DFT results

r2SCAN with HSE06 band edges run on wurtzite InN (#186), point defect Ta_i, with the chemical potential of tantalum at -3.05 eV with respect to the elemental reference phase (remark: an unsure finite-size correction; a lower state may be missing; not checked against measurements) finished: formation energy E_f of the defect with charge +5 for a Fermi level at the top of the valence band = 0.08 eV, ΔHf (EF = E_VBM + Eg/2) = 1.77 eV
r2SCAN+rVV10 with HSE06 band edges run on zinc-blende GaSb (F-43m), La on Ga's site, in the growth that favours it most, with chemical potentials relative to the elements of -2.93 eV for La and -0.33 eV for Ga (remark: an unsure finite-size correction; not converged with the cell's size; not checked against measurements) finished: formation energy E_f of the defect with charge +2 for a Fermi level at the top of the valence band = 2.05 eV, formation energy E_f of the defect with charge +1 for a Fermi level at the top of the valence band = 2.40 eV, formation energy E_f of the defect with charge 0 for a Fermi level at the top of the valence band = 2.43 eV, formation energy E_f of the defect with charge -1 for a Fermi level at the top of the valence band = 3.72 eV, formation energy E_f of the defect with charge -2 for a Fermi level at the top of the valence band = 4.97 eV, ΔHf (EF = E_VBM + Eg/2) = 2.43 eV
r2SCAN with HSE06 band edges + a polaron self-interaction correction run on alpha-AlF3, point defect Zn_Al, under the most favourable growth conditions for the dopant, Δμ_Zn = -5.62 eV and Δμ_Al = -12.23 eV relative to the elemental phases (remark: not checked against measurements) finished: formation energy E_f of the defect with charge 0 for a Fermi level at the top of the valence band = 0.42 eV
r2SCAN with HSE06 band edges + a hydrogenic model with r2SCAN's band mass run on anatase TiO2, point defect Na_i, dopant-favourable growth limit, μ_Na − μ_Na(elemental) = -1.44 eV (remark: a lower state may be missing; not checked against measurements) finished: formation energy E_f of the defect with charge 0 for a Fermi level at the top of the valence band = 1.66 eV
r2SCAN with HSE06 band edges run on rhombohedral YOF (R-3m), interstitial W, in the growth that favours it most, with chemical potentials relative to the elements of 0 eV for W (remark: a lower state may be missing; an unsure finite-size correction; not checked against measurements) finished: formation energy E_f of the defect with charge +6 for a Fermi level at the top of the valence band = -8.83 eV, formation energy E_f of the defect with charge +4 for a Fermi level at the top of the valence band = -5.96 eV, formation energy E_f of the defect with charge +3 for a Fermi level at the top of the valence band = -3.72 eV
r2SCAN with HSE06 band edges + a polaron self-interaction correction run on m-HfO2, point defect Mg_i, dopant-favourable growth limit, μ_Mg − μ_Mg(elemental) = -0.28 eV (remark: a lower state may be missing; not checked against measurements) finished: formation energy E_f of the defect with charge +1 for a Fermi level at the top of the valence band = -0.76 eV
r2SCAN with HSE06 band edges run on B4C (Cm), interstitial Cl, in the growth that favours it most, with chemical potentials relative to the elements of -1.44 eV for Cl (remark: a lower state may be missing; not checked against measurements) finished: formation energy E_f of the defect with charge -2 for a Fermi level at the top of the valence band = 15.67 eV, formation energy E_f of the defect with charge -3 for a Fermi level at the top of the valence band = 18.80 eV
r2SCAN+rVV10 with HSE06 band edges run on h-BN (#194), point defect Pd_i, dopant-favourable growth limit, μ_Pd − μ_Pd(elemental) = 0 eV (remark: a lower state may be missing; an unsure finite-size correction; not checked against measurements) finished: formation energy E_f of the defect with charge +2 for a Fermi level at the top of the valence band = 1.28 eV
r2SCAN with HSE06 band edges run on zinc blende CdS, point defect In_Cd, under the most favourable growth conditions for the dopant, Δμ_In = 0 eV and Δμ_Cd = -0.21 eV relative to the elemental phases (remark: not checked against measurements) finished: formation energy E_f of the defect with charge +1 for a Fermi level at the top of the valence band = -1.70 eV, ΔHf (EF = E_VBM + Eg/2) = -0.65 eV
r2SCAN+rVV10 with HSE06 band edges run on In3AlAs4 (P-43m), Si on In's site, an ordered alloy, in the growth that favours it most, with chemical potentials relative to the elements of -0.14 eV for Si and -0.64 eV for In (remark: not checked against measurements) finished: formation energy E_f of the defect with charge +1 for a Fermi level at the top of the valence band = -0.34 eV, ΔHf (EF = E_VBM + Eg/2) = 0.18 eV
HSE06 hybrid DFT run on zinc blende SiC, point defect Ga_Si, chemical potentials referenced to the elemental phases (remark: not converged with the cell's size; not checked against measurements) finished: formation energy E_f of the defect with charge 0 for a Fermi level at the top of the valence band = 3.02 eV
r2SCAN+rVV10 with HSE06 band edges run on GeAsSe (#52), point defect Cl_i, dopant-favourable growth limit, μ_Cl − μ_Cl(elemental) = -1.36 eV (remark: a lower state may be missing; not converged with the cell's size; not checked against measurements) finished: formation energy E_f of the defect with charge +1 for a Fermi level at the top of the valence band = 0.53 eV, formation energy E_f of the defect with charge 0 for a Fermi level at the top of the valence band = 1.93 eV, formation energy E_f of the defect with charge -1 for a Fermi level at the top of the valence band = 3.19 eV, ΔHf (EF = E_VBM + Eg/2) = 1.67 eV